DFT results

hydrogen-passivated germanium (110) surface outside the reaction site, reaction I* + H* → HI(g) (recombinative desorption) at two bonded surface atoms (Ge-I and Ge-H), cell cross-section 1.36 nm² parallel to the surface | HSE06-D3(BJ)//r2SCAN+rVV10 (remark: not checked against measurements) | reaction energy (to the separated products) 2.52 eV | reaction energy (to the adsorbed products, before desorption) 2.00 eV | desorption energy of the gaseous product 0.52 eV
N2O(ads) → NO(ads) + N(ads) on acetylacetonate-covered Rh(111) (1.9 ligands/nm²), 1.57 nm² cell, acac: acetylacetonate | optB88-vdW//rev-vdW-DF2 (remark: not checked against measurements) | reaction energy (each species adsorbed separately) -1.83 eV
glassy GeS2, reaction Ge-S + H2S → Ge-SH + H-S of one molecule with one Ge-S bond, one representative site, d(Ge–S) = 2.21 Å, ∠Ge–S–Ge = 98°, attacked Ge bound to 4 S, leaving S to 2 Ge | PBE0-D3(BJ) on r2SCAN+rVV10 geometries (remark: the same calculation in r2SCAN+rVV10 missed its lab check on reaction energies; a learned potential made the glass) | reaction energy (from the free gas and the empty glass, negative if favourable) 0.54 eV
reaction Sc(Me-amd)3* → Sc(CH3NC(CH3)NCH2)(Me-amd)2* + H* on Sc/Si-terminated ScSi(010) (axes c < a < b), Me-amd: N,N'-dimethylacetamidinate | optB88-vdW//rev-vdW-DF2 (remark: this method puts whole depositions too far uphill) | reaction energy (each species adsorbed separately) -0.02 eV
surface reaction Al(C2H5)2* + CuCl* → Al(C2H5)2Cl* + Cu* on an Al/Cu-terminated η2-CuAl(001) slab in the b < c < a axis setting | optB88-vdW//rev-vdW-DF2 (remark: this method puts whole depositions too far uphill) | reaction energy (each species adsorbed separately) -0.01 eV
glassy GeSe2, reaction Se-Se + HCl → Se-Cl + H-Se of one molecule with one Se-Se bond, at a representative 2.35 Å bond whose attacked Se binds 1 Se and 1 Ge and whose leaving Se binds 1 Se and 1 Ge at 96° to the bond | PBE0-D3(BJ) on r2SCAN+rVV10 geometries (remark: the same calculation in r2SCAN+rVV10 missed its lab check on reaction energies; a learned potential made the glass; the attacked bond doesn't fully break) | reaction energy (from the free gas and the empty glass, negative if favourable) 0.44 eV
surface reaction cyclo[CCHCHCH(O)CHCH](ads) → cyclo[CCCHCH(O)CHCH](ads) + H(ads) on Ir(100) | rev-vdW-DF2 (remark: not checked against measurements) | reaction energy (each species adsorbed separately) -0.02 eV
Si0.5Ge0.5(100)-(2×1), with one F on each dimer atom, etch step (*Ge)GeF3 → *GeF + GeF2(g) (GeF2 leaving; once the site has reacted with 2 F2), 1.22 nm² cell | HSE06-D3(BJ)//r2SCAN+rVV10 (remark: not checked against measurements; one random arrangement of the alloy; other bonds change too) | reaction energy (to the adsorbed products, before desorption) 0.80 eV